First-principles data

Task: estimate the r2SCAN ΔSCF on r2SCAN+rVV10 geometries result for an F atom (bonded to Mg of the surface; one of 2 alike) of reacted NF3 (split into FN (on Mg and O) and 2 × F (on Mg)) on bare MgO(100) surface (areal coverage of 0.71 per square nanometer) (remark: not checked against measurements; other products may be lower).
Answer: initial-state component of the F 1s binding energy shift with respect to F bound to N in gaseous NF3 -5.71 eV

Task: estimate the r2SCAN ΔSCF on r2SCAN+rVV10 geometries result for an F atom (in F3S, which has no bond to the surface; bonded to S; F-S 1.68 Å) of reacted SF6 (split into F3S (with no bond to the surface) and 3 × F (on Al)) on Al(111) (clean surface) (areal coverage of 0.91 per square nanometer) (remark: not checked against measurements; other products may be lower).
Answer: F 1s BE shift, initial-state part (adsorbate-free surface WF added, reference: F bonded to S in gas-phase SF6) -2.36 eV